Computed values

DFT (r2SCAN) gives trigonal K2SiH6 a formation energy of -0.23 eV per atom.
hybrid DFT (HSE06) gives Ti3Ge [I4/mmm] (remark: without LO-TO splitting) a highest zone-center phonon frequency of 315 cm⁻¹.